DFT results

| Crystal | Method | Work of separation [J/m²] | Shortest distance across [Å] | Interface dipole [eV] |
|---|---|---|---|---|
| Sr2TiO4 (001) (I4/mmm) on a MgO (100) (Fm-3m) substrate | r²SCAN+rVV10 | 0.617 | 2.27 | -1.00 |
| ZrO2 (101) (P42/nmc) on a MgGeN2 (100) (Pna21) substrate, lattice match 2 | r²SCAN+rVV10 | 1.81 | 1.80 | -0.0895 |